DFT results

At the HSE06 level, Zn3BeTe4 (R3m) shows a calculated band gap of 2.66 eV. At the RPA, on RPBE's structures level, the (110) surface plane of PdAuBe2 (Fm-3m) (sites: 2) shows an E_ads(H) from the RPA of -0.16 eV, a CO adsorption energy (RPA) of -0.61 eV and an E_ads(H) − E_ads(CO) (RPA) of 0.44 eV. At the r2SCAN level, IrPd12Pt12Cu7 (Pm-3m) shows a volume of 14.3 Å³ per atom. At the r2SCAN+rVV10 level, LiGa3Te5 (P2_13) (remark: with most of the surface rearranged) shows a mean surface energy of the equilibrium morphology of 0.32 J/m2, a flatness of the crystal's equilibrium form of 1, an elongation of the crystal's equilibrium form of 1, a Wadell sphericity of the Wulff polyhedron of 0.95 and a nanoparticle formation energy (size 5 nm) of -0.435 eV/atom. According to r2SCAN, Zn2Ga2S5 (P1) has an energy relative to competing phases of 37 meV per atom. According to r2SCAN, SrAcAlTiO6 (F-43m) has a B_0 of 195 GPa. At the r2SCAN level, the (121) surface of Sr4ThO2(O2)4 (I4/m) shows a valence band maximum below the vacuum level of 4.19 eV. At the HSE06+D3 level, BiTi6S13Br (R3) shows an enthalpy of formation of -1.23 eV/atom.